First-principles data

MoP (Pnma) by r2SCAN → occupied Mo d-band center -3.24 eV
cesium stannate (Cmcm, no. 63) by HSE06 under pressure (with r²SCAN+rVV10's cells and pressures) → derivative of the minimum direct HSE06 bandgap with respect to ln V -4.47 eV
AgPbSF (P6_3mc, no. 186) by r²SCAN+rVV10 → magnetization M 0.0 Bohr magnetons per atom
CoBeSi (Fdd2) by r2SCAN → density 5.50 g/cc, cohesive energy 4.68 eV atom⁻¹, Fermi-level density of states 0.48 per eV per atom
PHClF (P-1, no. 2) by r²SCAN+D4 → formation energy per atom -1.0 eV atom⁻¹
Li5In (P6/mmm, no. 191) by r2SCAN → density 2.20 g/cc, decomposition energy ΔE_d (compound minus competing phases) 13 meV/atom, cohesive energy 1.92 eV atom⁻¹, Fermi-level density of states 0.37 per eV per atom
Tl3FeO6 (Ia-3, no. 206) by r2SCAN → maximum atomic magnetic moment μ_max 3.92 μB, magnetization 0.00 T, energy gain of the FM state over the most stable alternative spin configuration -49 meV per magnetic atom
caesium calcium chloride (R-3c, no. 167) by G0W0 from r²SCAN → lowest direct r2SCAN+G0W0 bandgap 8.59 eV, lowest direct bandgap relative to the fundamental bandgap (one-shot GW from r2SCAN) 0.00 eV
AgBr (P63/mmc) by r2SCAN → formation energy per atom -0.5 eV atom⁻¹ [expt.: AgBr (Fm-3m): formation enthalpy -0.5203 eV/atom (298.15 K)]
burnt lime (P6_3/mmc, no. 194) by r2SCAN → formation energy per atom -3.1 eV atom⁻¹ [expt.: CaO (lime, Fm-3m): formation enthalpy -635.09 kJ/mol (298 K, calorimetry)]
Na2ThS3 (C2/m, no. 12) by HSEsol → cell volume per atom 24 Å3/atom
AuAlS2 (I-42d, no. 122) by r²SCAN+rVV10 → cell volume per atom 21 Å3/atom
sodium manganate(VII) (I4_1/a, no. 88), no spin by r2SCAN → formation energy per atom -1.5 eV atom⁻¹
Cu3Ru4O12 (Im-3, no. 204), no spin by r2SCAN → elastic shear modulus 105 GPa, modulus of elasticity in tension 276 GPa
PbFe2F6 (Fddd, no. 70) by PBE+U → density 5.04 g/cc
K2Ni(CO3)2 (R-3m, no. 166) by r²SCAN+rVV10 → maximum atomic magnetic moment μ_max 1.70 μB, magnetization 0.00 T, energy gain of the FM state over the most stable alternative spin configuration -17 meV per magnetic atom